Al3N2As (space group P3m1)
functional: PBEsol
calculated density: 3.780 g/cm3
mean nearest-neighbour distance: 2.071 angstrom
unit cell dimension a: 3.109 angstrom
lattice parameter c: 19.30 angstrom
average distance from the Al site to the atoms in its nearest-neighbour shell: 2.088 angstrom

ScRhAu4 (space group C2/m)
functional: PBEsol
calculated density: 15.64 g/cm3
mean nearest-neighbour distance: 2.785 angstrom
unit cell dimension a: 5.028 angstrom
lattice parameter b: 8.590 angstrom
lattice parameter c: 4.975 angstrom
cell angle beta (conventional cell): 112.3 degrees

Mg3Pd2 (space group P-3m1)
functional: r2SCAN
calculated density: 5.086 g/cm3
mean nearest-neighbour distance: 2.685 angstrom
unit cell dimension a: 4.469 angstrom
lattice parameter c: 5.395 angstrom
average distance from the Mg site to the atoms in its nearest-neighbour shell: 2.902 angstrom

RbPSSe2 (space group Immm)
functional: HSE06
calculated density: 3.121 g/cm3
mean nearest-neighbour distance: 2.449 angstrom
unit cell dimension a: 7.382 angstrom
lattice parameter b: 9.165 angstrom
lattice parameter c: 9.639 angstrom
mean Rb-site bond distance (CN = 10): 3.796 angstrom

Pt3Hf5 (space group P-4m2)
functional: r2SCAN
calculated density: 16.51 g/cm3
mean nearest-neighbour distance: 2.699 angstrom
unit cell dimension a: 5.306 angstrom
lattice parameter c: 5.278 angstrom
average distance from the Hf site to the atoms in its nearest-neighbour shell: 2.721 angstrom

Ge2SSeTe2 (space group C2)
functional: PBEsol
calculated density: 4.892 g/cm3
mean nearest-neighbour distance: 2.394 angstrom
unit cell dimension a: 11.50 angstrom
lattice parameter b: 6.073 angstrom
lattice parameter c: 5.528 angstrom
cell angle beta (conventional cell): 115.9 degrees

Sn2PdLa5 (space group I4/mmm)
functional: PBEsol
calculated density: 7.711 g/cm3
mean nearest-neighbour distance: 3.364 angstrom
unit cell dimension a: 7.014 angstrom
lattice parameter c: 9.091 angstrom
mean Pd–neighbor distance (12 nearest neighbors): 3.411 angstrom
mean La–neighbor distance (12 nearest neighbors): 3.411 angstrom

ZnHg5Se4Te2 (space group P3m1)
functional: r2SCAN
calculated density: 7.470 g/cm3
mean nearest-neighbour distance: 2.668 angstrom
unit cell dimension a: 4.394 angstrom
lattice parameter c: 21.79 angstrom
mean Zn-site bond distance (CN = 4): 2.625 angstrom

AlIn2Ir3 (space group P4/mmm)
functional: r2SCAN
calculated density: 14.74 g/cm3
mean nearest-neighbour distance: 2.698 angstrom
unit cell dimension a: 3.018 angstrom
lattice parameter c: 10.31 angstrom
mean In-site bond distance (CN = 8): 2.815 angstrom

ReTa (space group Pm-3m)
functional: r2SCAN
calculated density: 18.86 g/cm3
mean nearest-neighbour distance: 2.759 angstrom
unit cell dimension a: 3.186 angstrom
mean Ta-site bond distance (CN = 8): 2.759 angstrom

Li2AlRhO4 (space group P2/m)
functional: r2SCAN
calculated density: 4.939 g/cm3
mean nearest-neighbour distance: 1.985 angstrom
unit cell dimension a: 5.034 angstrom
lattice parameter b: 2.899 angstrom
lattice parameter c: 5.085 angstrom
cell angle beta (conventional cell): 109.7 degrees

Cd2YSbO6 (space group R3)
functional: r2SCAN
calculated density: 6.703 g/cm3
mean nearest-neighbour distance: 2.062 angstrom
unit cell dimension a: 5.599 angstrom
lattice parameter c: 14.55 angstrom
mean Sb-site bond distance (CN = 6): 1.997 angstrom

RhRb2CsF6 (space group R-3)
functional: PBEsol
calculated density: 4.359 g/cm3
mean nearest-neighbour distance: 2.233 angstrom
unit cell dimension a: 6.738 angstrom
lattice parameter c: 15.14 angstrom
mean Cs–neighbor distance (6 nearest neighbors): 2.840 angstrom
mean Rb–neighbor distance (6 nearest neighbors): 2.835 angstrom

AlNb2C (space group R3m)
functional: r2SCAN
calculated density: 6.415 g/cm3
mean nearest-neighbour distance: 2.352 angstrom
unit cell dimension a: 3.095 angstrom
lattice parameter c: 21.04 angstrom
mean Al-site bond distance (CN = 13): 3.027 angstrom
measured: AlNb2C (P63/mmc): density = 6.5 g/cm³

Li2Cu (space group I4/mmm)
functional: r2SCAN
calculated density: 2.962 g/cm3
mean nearest-neighbour distance: 2.629 angstrom
unit cell dimension a: 2.647 angstrom
lattice parameter c: 12.39 angstrom
mean Li-site bond distance (CN = 12): 2.801 angstrom

NiMoGe (space group Pnma)
functional: r2SCAN
calculated density: 9.380 g/cm3
mean nearest-neighbour distance: 2.418 angstrom
unit cell dimension a: 6.170 angstrom
lattice parameter b: 3.639 angstrom
lattice parameter c: 7.167 angstrom
mean Mo-site bond distance (CN = 11): 2.750 angstrom

Bi3In3Cd3SeS2 (space group Cm)
functional: r2SCAN
calculated density: 6.184 g/cm3
mean nearest-neighbour distance: 2.671 angstrom
unit cell dimension a: 7.855 angstrom
lattice parameter b: 13.61 angstrom
lattice parameter c: 7.749 angstrom
cell angle beta (conventional cell): 109.7 degrees

HgMnSr2O2Se2 (space group Cm)
functional: r2SCAN
calculated density: 5.752 g/cm3
mean nearest-neighbour distance: 2.289 angstrom
unit cell dimension a: 7.129 angstrom
lattice parameter b: 4.119 angstrom
lattice parameter c: 12.21 angstrom
cell angle beta (conventional cell): 90.07 degrees

Ni2CuW (space group I-4m2)
functional: r2SCAN
calculated density: 12.69 g/cm3
mean nearest-neighbour distance: 2.546 angstrom
unit cell dimension a: 3.600 angstrom
lattice parameter c: 7.369 angstrom
mean Cu-site bond distance (CN = 12): 2.566 angstrom

Cd4SnSe2Te3 (space group R3m)
functional: PBEsol
calculated density: 7.170 g/cm3
mean nearest-neighbour distance: 2.915 angstrom
unit cell dimension a: 4.170 angstrom
lattice parameter c: 51.17 angstrom
mean Cd-site bond distance (CN = 6): 2.926 angstrom

Ta2Nb2AsBi3 (space group Pmm2)
functional: r2SCAN
calculated density: 11.99 g/cm3
mean nearest-neighbour distance: 2.776 angstrom
unit cell dimension a: 3.681 angstrom
lattice parameter b: 3.724 angstrom
lattice parameter c: 12.62 angstrom
mean Bi-site bond distance (CN = 6): 2.857 angstrom

CoTiS2 (space group P-31m)
functional: r2SCAN
calculated density: 4.680 g/cm3
mean nearest-neighbour distance: 2.469 angstrom
unit cell dimension a: 6.068 angstrom
lattice parameter c: 5.706 angstrom
mean Ti–neighbor distance (6 nearest neighbors): 2.479 angstrom
mean Co–neighbor distance (6 nearest neighbors): 2.471 angstrom

Mo3Mn (space group Cmmm)
functional: r2SCAN
calculated density: 9.455 g/cm3
mean nearest-neighbour distance: 2.661 angstrom
unit cell dimension a: 3.162 angstrom
lattice parameter b: 4.370 angstrom
lattice parameter c: 8.714 angstrom
average distance from the Mo site to the atoms in its nearest-neighbour shell: 2.838 angstrom

La2Ga2O2Se3S (space group Pmc21)
functional: r2SCAN
calculated density: 5.954 g/cm3
mean nearest-neighbour distance: 2.200 angstrom
unit cell dimension a: 5.650 angstrom
lattice parameter b: 6.000 angstrom
lattice parameter c: 11.82 angstrom
average distance from S to the nearest atom: 2.251 angstrom

PbB2SO2F2 (space group Cm)
functional: r2SCAN+rVV10
calculated density: 5.504 g/cm3
mean nearest-neighbour distance: 1.645 angstrom
unit cell dimension a: 4.551 angstrom
lattice parameter b: 9.240 angstrom
lattice parameter c: 4.781 angstrom
cell angle beta (conventional cell): 96.73 degrees

ZnLaCaSbO6 (space group Cm)
functional: PBEsol
calculated density: 6.202 g/cm3
mean nearest-neighbour distance: 2.065 angstrom
unit cell dimension a: 9.719 angstrom
lattice parameter b: 5.562 angstrom
lattice parameter c: 5.594 angstrom
cell angle beta (conventional cell): 125.1 degrees

BiAgCu (space group P6_3mc)
functional: r2SCAN
calculated density: 9.947 g/cm3
mean nearest-neighbour distance: 2.686 angstrom
unit cell dimension a: 4.361 angstrom
lattice parameter c: 7.711 angstrom
mean Ag-site bond distance (CN = 3): 2.656 angstrom

La4Pb3SiO4 (space group I4mm)
functional: PBEsol
calculated density: 7.756 g/cm3
mean nearest-neighbour distance: 2.600 angstrom
unit cell dimension a: 5.730 angstrom
lattice parameter c: 16.55 angstrom
mean Si-site bond distance (CN = 4): 3.084 angstrom

WHg3N4 (space group I-42m)
functional: r2SCAN
calculated density: 10.90 g/cm3
mean nearest-neighbour distance: 2.036 angstrom
unit cell dimension a: 5.076 angstrom
lattice parameter c: 9.952 angstrom
mean Hg-site bond distance (CN = 4): 2.305 angstrom

ordered K0.5Na1.5Te (space group P-4m2)
functional: r2SCAN
calculated density: 2.825 g/cm3
mean nearest-neighbour distance: 3.236 angstrom
unit cell dimension a: 5.325 angstrom
lattice parameter c: 7.532 angstrom
mean Te-site bond distance (CN = 8): 3.263 angstrom

Ni4Sn5Ge3 (space group P-43m), +2.4% uniaxial strain along [001]
functional: r2SCAN
calculated density: 7.820 g/cm3
mean nearest-neighbour distance: 2.608 angstrom
shortest Sn nearest-neighbour distance: 2.577 angstrom
maximum distance from Sn to its first-shell neighbors: 2.669 angstrom
average strain perpendicular to the loading direction: -0.663 %

Ga2PdY (space group R-3m)
functional: r2SCAN
calculated density: 7.190 g/cm3
mean nearest-neighbour distance: 2.663 angstrom
unit cell dimension a: 4.222 angstrom
lattice parameter c: 15.03 angstrom
mean Ga-site bond distance (CN = 3): 2.547 angstrom